Calculated properties

clean Ru(0001) surface versus an a-SiO2 surface with 4.1 OH groups per nm², initial uptake of tricarbonyl(trimethylenemethane)ruthenium after the inhibitor pentanenitrile (100 Pa; a layer with a one-molecule gap in each cell wherever it stays), precursor at 10 Pa by transition-state theory on rev-vdW-DF2//r²SCAN+rVV10 (no better than guessing on published processes) (remark: this method missed its lab check on sticking probabilities; first steps on ideal surfaces, not a film's selectivity; one patch of a glass that a learned potential made; the reference surface relaxed to a lower form; the slab has a lower form; this approach missed its lab check on selectivity; uptake on Ru(0001) may be too high) -> log10 of the ratio of the uptake rate on Ru(0001) to that on SiO2 at 150 °C 8.7